First-principles data

| Compound | Case | Method | Remark | abs(E_vac(top face) − E_vac(bottom face)) [eV] |
|---|---|---|---|---|
| Pca2_1 HfO2 (010) slab in vacuum (6 cation layers) | polarization along c, NH3 adsorbed on both sides, 2 per side per 26 Å² surface cell | r²SCAN on r²SCAN+rVV10 geometries | not checked against measurements; sensitive to the arrangement of H | 0.01 |